- Ta2TiSi6 (#21): MACE-MPA-0 (machine-learned potential) lowest optical phonon at the zone centre (negative if imaginary) 123.1 cm⁻¹
- Th2AsO2I (#99): DFT-r2SCAN lowest optical phonon at the zone centre (negative if imaginary) 59.66 cm⁻¹
- anatase TiO2: MACE-MPA-0 (machine-learned potential) lowest optical phonon at the zone centre (negative if imaginary) 96.73 cm⁻¹
- Hf2TaTiN4 (#65): PET-OMat-S (machine-learned potential) lowest optical phonon at the zone centre (negative if imaginary) -67.20 cm⁻¹
- ordered Ge0.9Si0.1 (#119), +1.2% shear, axes [001] and [100]: DFT-PBEsol lowest optical phonon at the zone centre (negative if imaginary) 61.06 cm⁻¹
- GaAlAs2 (P3m1), -1% biaxial strain in the (0001) plane: AM05 lowest optical phonon at the zone centre (negative if imaginary) 62.98 cm⁻¹
- HfPtSe4 (P2/m): PET-OMat-S+D3(BJ) (machine-learned potential) lowest optical phonon at the zone centre (negative if imaginary) -60.22 cm⁻¹
- w-InN, -1.5% strain applied along the [0001] axis: DFT-PBE lowest optical phonon at the zone centre (negative if imaginary) 84.16 cm⁻¹
- Pb2CdSn3Te6 (#123): DFT-PBE lowest optical phonon at the zone centre (negative if imaginary) -43.34 cm⁻¹
- Mg3SeTe2 (P3m1): PET-OMAD-S+D3(BJ) (machine-learned potential) lowest optical phonon at the zone centre (negative if imaginary) 18.57 cm⁻¹
- ordered Si0.5Ge0.5 (#164), -1.2% (0001) biaxial strain: PET-OMat-S (machine-learned potential) lowest optical phonon at the zone centre (negative if imaginary) 56.24 cm⁻¹
- ScGaAl2O6 (#146): DFT-PBE lowest optical phonon at the zone centre (negative if imaginary) 183.3 cm⁻¹, mean electronic relative permittivity 3.992, long-wavelength refractive index (mean over directions) 1.998, birefringence (extraordinary less ordinary index) -0.047
- ordered Ga0.2Al0.8As (#160): PET-OMat-S (machine-learned potential) lowest optical phonon at the zone centre (negative if imaginary) 47.71 cm⁻¹
- zincblende GaN, +1% (001) biaxial strain: DFT-r2SCAN lowest optical phonon at the zone centre (negative if imaginary) 534.8 cm⁻¹, mean electronic relative permittivity 5.553; vs experiment: unstrained GaN (zinc blende, F-43m): electronic permittivity 5.35 (single crystal, 300 K)
- BiSbTe3, sheet: DFT (LDA) lowest optical phonon at the zone centre (negative if imaginary) 43.73 cm⁻¹
- cubic perovskite PbSnO3 (#221), 9 GPa: DFT-PBEsol lowest optical phonon at the zone centre (negative if imaginary) -106.8 cm⁻¹
- L12 PdAu3 (#221): EAM (force field) lowest optical phonon at the zone centre (negative if imaginary) 84.91 cm⁻¹
- Ta3Mo3N4 (#99), -0.5% strain applied along the [110] axis: DFT-PBE lowest optical phonon at the zone centre (negative if imaginary) 74.01 cm⁻¹
- hexagonal CdSe: DFT (LDA) lowest optical phonon at the zone centre (negative if imaginary) 31.55 cm⁻¹
- delta-WN, -2.25% (0001) biaxial strain: PET-OMAD-S (machine-learned potential) lowest optical phonon at the zone centre (negative if imaginary) 432.5 cm⁻¹
- ordered YSc0.5In0.5N2 (#12): DFT-PBE lowest optical phonon at the zone centre (negative if imaginary) 105.0 cm⁻¹, mean electronic relative permittivity 9.413, long-wavelength refractive index (mean over directions) 3.068
- NaCuS (#129), +2% (001) biaxial strain: DFT-r2SCAN lowest optical phonon at the zone centre (negative if imaginary) 67.90 cm⁻¹
- SrLaAlO4 (#107): DFT-PBEsol lowest optical phonon at the zone centre (negative if imaginary) 119.1 cm⁻¹
- ordered Cd0.25Mg0.75Se0.25Te0.75 (#25): MACE-MPA-0 (machine-learned potential) lowest optical phonon at the zone centre (negative if imaginary) 37.14 cm⁻¹